According to LAK ΔSCF on r2SCAN geometries, the O atom (of those within 4 Å) whose 1s level changes most at an O vacancy holding one H (charge +1) in Ga-Zn-O in the amorphous phase (Ga:Zn at. ratio 5:1) (remark: not checked against measurements; a learned potential made the glass; some sites include a lasting rearrangement of the glass) has a 1σ width of the O 1s core-level shift (CLS) distribution for 6 sites of 0.68 eV.
At the detailed balance with unit sticking on RPBE//rev-vdW-DF2 level, Zn(C2H5)F adsorbed on Ru(0001) (remark: the same calculation in rev-vdW-DF2 missed its lab check on binding energies) shows a log10 of the desorption rate constant in s⁻¹ at 200 °C of 11.3, a log10 of the desorption rate constant in s⁻¹ at 300 °C of 12.1 and a log10 of the desorption rate constant in s⁻¹ at 400 °C of 12.6.
At the transition-state theory on r2SCAN+rVV10 level, the reaction SiH2I2(g) → SiH2I* + I* (dissociative adsorption) at two neighbouring rebonded atoms at a step's foot (bare Si and bare Si) on otherwise H-covered Si(001)-2×1 with rebonded SB steps (4.73 nm² cell) (remark: this method missed its lab check on barriers) shows a log10(rate/s⁻¹) per free site from the gas at 1 Torr, 400 °C of 3.7, a log10(rate/s⁻¹) per free site from the gas at 1 Torr, 600 °C of 3.0, a log10(rate/s⁻¹) per free site from the gas at 1 Torr, 800 °C of 2.7, a log10(rate/s⁻¹) per free site from the gas at 1 Torr, 1000 °C of 2.5, a log10 k_ads→TS (k in s⁻¹) at 400 °C of 11.6 and a log10 k_ads→TS (k in s⁻¹) at 600 °C of 11.8.
According to RPBE on rescaled rev-vdW-DF2 geometries, one I-for-Si substitution 1.5 Å deep in CoSi2(111) with Si termination (remark: the same calculation in rev-vdW-DF2 missed its lab check on pure metals; the thin clean slab is slightly more stable with its upper planes slid; metastable, as the impurity lies over 1 eV lower away from the site) has a formation energy of substitutional I on the Si site relative to HI(g) − 1/2 H2(g) and Si(s) of 3.91 eV and a solute segregation energy (zero at the corresponding site 6.1 Å deep, negative where this site is more stable) of -0.05 eV.
At the optB88-vdW//rev-vdW-DF2 level, atomic B adsorbed on Mo(321) precovered with 23.4 B per nm² (1.11 nm² cell) (remark: the same calculation in rev-vdW-DF2 missed its lab check on clean surfaces; the layer has a lower arrangement that the search missed) shows an E_f (vs. BH3(g), H2(g)) of -0.76 eV and a change in adsorption energy relative to the clean surface (positive = weaker binding) of 0.42 eV.
At the r2SCAN on HSE06 geometries level, N_O in rutile tin(IV) oxide (P42/mnm, no. 136) (charge +2, spin 1/2, about C1 symmetry, nucleus: Sn with 6 O at 1.99 to 2.29 Å, 3.3 Å from the atom with the most spin) (remark: this charge is never the stable one; the isotropic part lacks core polarization) shows an isotropic ¹¹⁹Sn hyperfine coupling constant A_iso of -103 MHz and an anisotropic part (A∥ − a)/2 of the ¹¹⁹Sn hyperfine interaction of -11.6 MHz.
According to r2SCAN+rVV10, the reaction Si-C + HF → Si-F + H-C of one molecule with one Si-C bond in hydrogenated amorphous silicon carbide (SiC:H) with 42% H (modelled as Si40C44H60) (at one 1.89 Å bond picked as typical, with the attacked Si bonded to 4 C, and the leaving C to 2 H and 2 Si at angles of 105°, 107° and 115° to the bond, with the molecule beside it, before it reacts) (remark: the glass is a bond-switching model) has an attacked-Si Bader charge of 2.75 e, a net atomic charge of the leaving C from Bader analysis of -1.39 e, a net Bader charge on the reacting molecule's F of -0.80 e and a Bader charge on the transferred H atom of 0.74 e.
According to ωB97M-V/SMD//B3LYP-D4, the sixth intermediate in the aqueous cleavage of the Si-N bond of Si(NH2)2F-NHSiH3 (a cluster model of silicon nitride) by acetic acid (3 further explicit waters, etchant at 1 mol/L, associative path; at this point: adduct) has a Wiberg bond order between the central Si and the leaving N of 0.43, an IAO charge on the central Si atom of 1.78 e and an IAO charge on the leaving N of -0.91 e.
According to ωB97M-V/C-PCM//B3LYP-D4, water attack on cluster-modeled SiO2 (Si(OH)3-OSiH3) with Si-O bond rupture in aqueous solution (in neat water with 3 additional explicit waters, associative route) (remark: this method missed its lab check) has a Gibbs energy change ΔG for forming the prereaction complex from the separated reactants at 25 °C of 8.9 kJ/mol, a ΔG for forming the first intermediate, an adduct, from the separate reactants at 25 °C of 59.1 kJ/mol, a ΔG(separated reactants → adduct Int2) at 25 °C of 92.6 kJ/mol, a free energy of adduct intermediate IM3 with respect to the isolated reactants at 25 °C of 74.7 kJ/mol, a TS4 Gibbs energy ΔG referenced to the separate reactants at 25 °C (Si–O bond rupture) of 75.4 kJ/mol and a relative Gibbs energy of the post-reaction complex (25 °C, separated reactants as zero) of 28.7 kJ/mol.
At the LAK with a full core hole on r2SCAN geometries level, an O atom (neighbours Ga at 1.84 Å (which has 3 O), Zn at 1.96 Å (4 O), In at 2.07 Å (6 O); 3.0 Å from the defect) at an O vacancy (charge 0; the missing O was bonded to 1 Ga and 2 Zn; nearest metals Zn at 1.5 Å, Ga at 1.6 Å, Zn at 1.8 Å, Zn at 3.4 Å and In at 3.6 Å) in amorphous indium gallium zinc oxide with an atomic ratio of In:Ga:Zn = 1:1:4 (spectrum broadened by 1 eV, photon energies calibrated using the experimental ZnO peak) (remark: such values missed their lab check; a learned potential made the glass) shows an oxygen K-edge XAS onset (0.25 Mb cross-section threshold) of 531.25 eV, an O K-edge XAS intensity-weighted average energy (IWAE, 528–548 eV) of 538.74 eV, an energy of the 1st of 3 peaks in the oxygen K-edge X-ray absorption spectrum of 534.1 eV, an O K-edge NEXAFS peak energy (2nd peak out of 3) of 537.1 eV and an O K-edge XANES peak position (peak 3 of 3) of 543.1 eV.
At the transition-state theory on rev-vdW-DF2//r2SCAN+rVV10 level, the reaction O-H* + MoCl5 → O-MoCl4* + HCl at a full inhibitor layer of ethanol (bound by EtOH + OH* → C2H5O* + H2O; 5.9 per nm²) on amorphous HfO2 surface bearing 6.7 OH groups per nm² (1.19 nm² surface unit cell, gas-phase pressure of 10 Pa) (remark: not checked against measurements; from a constrained structure, not a true saddle; one patch of a glass that a learned potential made; with estimated vibrations) shows an Arrhenius activation energy referenced to the adsorbed state at 400 °C of 1.09 eV, a log k (base 10, k in s⁻¹) for the surface reaction from the adsorbed state at 400 °C of 2.5 and a log10 of the reactive sticking probability at 400 °C of -10.5.
At the transition-state theory on HSE06-D3(BJ)//r2SCAN+rVV10 level, the reaction HfCp(OMe)3 → Hf(C5H5)(OMe)2* + OMe* (HfCp(OMe)3 = (cyclopentadienyl)trimethoxohafnium) on amorphous Ta2O5 surface bearing 4.7 OH groups per nm² (1.27 nm² surface unit cell, gas-phase pressure of 10 Pa) (remark: r2SCAN+rVV10 missed its lab check on sticking probabilities; crowded by its periodic images; includes a rearrangement of the surface; one patch of a glass that a learned potential made; the saddle may be that of another motion; the slab has a lower form; with estimated vibrations) shows a log k (base 10, k in s⁻¹) for the surface reaction from the adsorbed state at 250 °C of 7.9.
According to HSE06 ΔSCF on r2SCAN+rVV10 geometries, a Cl atom (bonded to Hf; one of 2 alike) of gaseous dichlorobis(cyclopentadienyl)hafnium (HfCp2Cl2) (isolated-molecule calculation) (remark: its lab check passed, but lacked some of these elements) has a Cl 2p3/2 binding energy (referenced to the vacuum level, calibrated to one measured line) of 204.18 eV and a Cl 2p3/2 core-level shift with respect to H-bound Cl in gaseous HCl of -3.21 eV.
At the hybrid DFT (HSE06) level, C on B's site in h-BN (P63/mmc) (at the measured lattice, charge 0, spin 1/2, about C3v symmetry, nucleus: C with 3 N at 1.41 Å, part of the defect and with the most spin) shows a ¹³C hyperfine A-tensor eigenvalue closest to zero of 46.1 MHz, an intermediate-magnitude principal value of the ¹³C hyperfine tensor of 46.1 MHz, a largest-magnitude principal component of the carbon-13 HFC tensor of 252 MHz and a core spin-polarisation contribution to the ¹³C Fermi contact term of -83.6 MHz.
According to LAK on r2SCAN geometries, an In atom (neighbours O at 2.03, 2.12, 2.13, 2.23 and 2.29 Å; nearest metal Ga at 3.09 Å; 2.73 Å from the defect) at interstitial H (charge +1; as a hydroxyl; nearest metals Ga at 2.4 Å, In at 2.7 Å, In at 2.8 Å, Ga at 3.1 Å and Ga at 3.3 Å) in In-Ga-O in the amorphous phase (In:Ga at. ratio 1:1) (remark: such values missed their lab check, which had only other elements; a learned potential made the glass) has a nuclear quadrupole interaction constant C_Q(¹¹⁵In) of -153 MHz and a quadrupole asymmetry parameter η of 0.60.
At the ωB97M-V/SMD//B3LYP-D4 level, the aqueous oxidation of the Ge-H bond of Ge(SiH3)2(OH)-H (a cluster model of SiGe) by H2O2 (3 further explicit waters, etchant at 1 mol/L, one-step oxidation) (remark: this method missed its lab check) shows an electronic energy of the entrance-channel complex relative to the separated-reactant asymptote of -34.1 kJ/mol and a product complex (PC) electronic energy relative to infinitely separated reactants of -423.2 kJ/mol.
At the ωB97M-V//PBE0-D3(BJ) level, the gas-phase reaction In(NHtBu)3 → In(NH2)(NHtBu)2 + Me2C=CH2 (remark: not checked against measurements) shows a ΔH_298K for the reaction of 63.2 kJ/mol, a Gibbs free energy of reaction at 298 K and 1 bar of 4 kJ/mol, a Gibbs free energy of reaction at 500 K and 1 bar of -38 kJ/mol and a Gibbs free energy of reaction at 700 K and 1 bar of -81 kJ/mol.
According to r2SCAN + T-matrix and Boltzmann transport, Cl on N's site in wurtzite GaN (P63mc) (charge +2, no free-carrier scattering, 1e20 defects/cm³) (remark: this method missed its lab check on dopants that give free carriers; the defect's scattering is probably a little low) has an avg. phonon-defect scattering rate (ΔIFC only, f = 1 THz) of 0.054 ns⁻¹, an avg. phonon-defect scattering rate (ΔIFC only, f = 1.5 THz) of 0.31 ns⁻¹, an avg. phonon-defect scattering rate (ΔIFC only, f = 2 THz) of 1.2 ns⁻¹, an avg. phonon-defect scattering rate (ΔIFC only, f = 3 THz) of 30 ns⁻¹, an avg. phonon-defect scattering rate (ΔIFC only, f = 4 THz) of 88 ns⁻¹ and an avg. phonon-defect scattering rate (ΔIFC only, f = 6 THz) of 70 ns⁻¹.
At the r2SCAN+rVV10//rev-vdW-DF2 level, Ti(NH)Br adsorbed on N/Ti-terminated TiN(100) (remark: the same calculation in rev-vdW-DF2 missed its lab check) shows a formation energy ΔEf with respect to solid titanium and gaseous HBr, NH3 and H2 of -2.84 eV.
At the r2SCAN on r2SCAN+rVV10 geometries level, reacted Me2S2 (split into 2 × CH3S (on Cu)) on adsorbate-free Cu(111) (adsorption density 1.14 nm⁻²) (remark: other products may be lower) shows a Φ (with adsorbate) of 4.18 eV.
According to DFT-PBEsol, randomly distributed substitutional H on N sites in tetragonal ditungsten nitride (I41/amd, no. 141) (19% of N sites, equivalent to 6.2 per 100 total lattice sites) has a g(EF), electronic density of states per atom at the Fermi level of 0.44 states/(eV atom).
According to LAK on r2SCAN geometries, an H atom (neighbours Zn at 1.72 Å (which has 3 O), In at 1.95 Å (4 O); nearest O at 2.62 and 2.63 Å) at an O vacancy holding one H (charge +1; as H on metal; the missing O was bonded to 2 In and 1 Zn; nearest metals Zn at 1.9 Å, In at 2.1 Å, In at 2.3 Å, Ga at 3.2 Å and Ga at 3.3 Å) in melt-quenched amorphous InGaZnO4 (quench rate 270 K/ps) (remark: such values missed their lab check, which had only other elements; a learned potential made the glass) has a NQCC C_Q for ²H of 0.058 MHz and a quadrupole asymmetry parameter η of 0.14.
At the RPBE level, the Σ11 (113)[1-10] symmetric tilt grain boundary in fcc Rh (remark: the same calculation in r2SCAN missed its lab check) shows a grain boundary energy of 0.465 J m-2.
At the PBEsol (partly with r2SCAN force constants) + T-matrix level, Ni_i in cubic boron monophosphide (charge state q = 0) (remark: not checked against measurements) shows a resonance frequency for phonon scattering of 3.0 THz.
At the DFT (r2SCAN) level, heavily Bi-doped 4H-SiC (P6_3mc) with 6.25% substitution on the C sublattice (3.0×10²¹ cm⁻³) (r2SCAN cell dimensions of the dopant-free crystal, periodic neutral dopants, h site 4-fold coordinated by Si, local point group 3m, spin-orbit effects excluded) (remark: not checked against measurements; another form is close in energy, and other methods may prefer it; the valence band edge is ill-defined) shows a calculated mean energy of the third-lowest majority-spin impurity band in the gap (above the valence band edge) of 1.71 eV, a calculated bottom of the third-lowest majority-spin impurity band in the gap (above the valence band edge) of 1.48 eV, a calculated top of the third-lowest majority-spin impurity band in the gap (above the valence band edge) of 2.20 eV, a filling of the third-lowest majority-spin impurity band in the gap of 78 %, a share on Bi of the third-lowest majority-spin impurity band in the gap of 33 % and a share on Bi's neighbors of the third-lowest majority-spin impurity band in the gap of 23 %.
According to r2SCAN-D4/SMD//B3LYP-D4, the aqueous cleavage of the Si-N bond of Si(NHSiH3)2F-NHSiH3 (a cluster model of silicon nitride) by HF with H3O⁺ (3 further explicit waters, etchant at 1 mol/L, its parts already together, associative path) (remark: this method missed its lab check) has a Gibbs free energy of TS3 (Si-O bond formation) relative to the separated reactants at 25 °C of -8.7 kJ/mol, a free energy of the adduct INT4 relative to the isolated reactants at 25 °C of -48.6 kJ/mol, a ΔG for forming the fifth intermediate, an adduct, from the separate reactants at 25 °C of -36.5 kJ/mol, a Gibbs free energy of the fifth transition state (2 H transfers) relative to the separated reactants at 25 °C of -33.3 kJ/mol, an INT6 adduct free energy at 25 °C referenced to infinitely separated reactants of -75.3 kJ/mol and a Gibbs free energy of TS6 (Si-N bond cleavage) relative to the separated reactants at 25 °C of -39.7 kJ/mol.
At the transition-state theory on r2SCAN+rVV10 level, Mo(CO)6 adsorbed on a full inhibitor layer of isopropanol (bound by iPrOH + OH* → C3H7O* + H2O; 3.6 per nm²), less one molecule per cell, on amorphous Al2O3 surface bearing 7.2 OH groups per nm² (1.11 nm² surface unit cell, gas-phase pressure of 10 Pa) (remark: not checked against measurements; one patch of a glass that a learned potential made; the slab has a lower form; with estimated vibrations) shows a log10 of the equilibrium fractional coverage by the intact molecule at 250 °C, ignoring reactions of -6.7.
According to PBE0-D3(BJ), gaseous GaEt3(NHMe2) has a central-atom-to-ligand Ga-C distance of 1.994 Å, a central-atom-to-ligand Ga-N distance of 2.174 Å, an intrinsic atomic orbital charge on the central Ga of 0.75 e and a central-atom Ga charge from Bader charge analysis of 1.34 e.
At the scalar-relativistic PBE0 level, an isolated pair of neutral Ar and Kr atoms (lowest electronic state found, classical scattering by the repulsive part of the potential, by centre-of-mass energy) (remark: the same calculation in r2SCAN missed its lab check on noble gases' repulsion below 80 eV) shows a momentum-transfer cross section at 100 eV of 4.43 Å², a momentum-transfer cross section at 300 eV of 2.49 Å², a momentum-transfer cross section at 1000 eV of 1.17 Å² and a momentum-transfer cross section at 3000 eV of 0.561 Å².
At the scalar-relativistic r2SCAN level, an isolated neutral Ag–Cd atom pair (lowest-energy state found, zero impact parameter, as a function of c.m. collision energy) (remark: not checked against measurements) shows a classical turning point at 1000 eV of 0.709 Å and a classical turning point at 3000 eV of 0.512 Å.
At the transition-state theory on r2SCAN+rVV10 level, the reaction Si-Si + NH3 → Si-NH2 + H-Si of one molecule with one Si-Si bond in hydrogenated a-Si containing 10 atomic percent hydrogen (represented by H12Si108) (one scissile bond of 2.49 Å, chosen for a low-energy TS, Si under attack linked to 4 Si, leaving-group Si linked to 4 Si at 82°, 111° and 132° to the scissile bond) (remark: not checked against measurements; a learned potential made the glass; some cells of the glass have a lower form; may be several orders of magnitude too high; the highest of 2 saddles; no tunnelling or back reaction) shows a reaction rate per bond at 25 °C in equilibrium with a gas reservoir at 1 bar (log10 of the value in s⁻¹) of -2.6.
At the DFT (r2SCAN) level, H trapped at a vacancy of Al in IrAl (Pm-3m) (H next to 2 Ir) (remark: not checked against measurements; the real crystal is probably full of vacancies, unlike this ideal one) shows an Eb of interstitial H to the vacancy (no ZPE, Eb > 0 for attraction) of 1.01 eV and a binding energy Eb between the vacancy and the H interstitial (zero-point vibrations included, positive if binding is favourable) of 1.02 eV.